Calculated properties

Fe2CoNi (space group P4/mmm, #123), (110) face, 6.1 Å slab by PBEsol -> largest spin moment on one atom 2.867 μB
HfVO4, (010) film, about 13 Å thick ({110} on the underlying tetragonal axes), with Se for the outermost O by HSE06 -> largest spin moment on one atom 1.086 μB
K2NiO2 (space group I4/mmm, #139) by r²SCAN -> largest spin moment on one atom 1.284 μB
HfWTi2O8 (space group Cmm2) by HSE06 -> largest spin moment on one atom 0.500 μB